BiInSrBaSe₆ [F-43m] / GGA-PBE / ΔHf: -0.71 eV/atom
B₂NSb [P-6m2] / LDA+SOC / ΔHf: 1.55 eV/atom